According to r2SCAN, an ordered alloy with C on 1 of 16 Si sites in Si (space group Fd-3m) (neutral Si15C cell of symmetry F-43m, in shear on (111) along [11-2], other stresses relaxed) has an interatomic distance of the Si-Si neighbours stretched most by the load at 0% strain in shear of 2.383 Å, an interatomic distance of the Si-Si neighbours stretched most by the load at 1.4% strain in shear of 2.386 Å, an interatomic distance of the Si-Si neighbours stretched most by the load at 3.5% strain in shear of 2.391 Å, an interatomic distance of the Si-Si neighbours stretched most by the load at 7% strain in shear of 2.401 Å, an interatomic distance of the Si-Si neighbours stretched most by the load at 10.5% strain in shear of 2.414 Å and an interatomic distance of the Si-Si neighbours stretched most by the load at 14% strain in shear of 2.429 Å.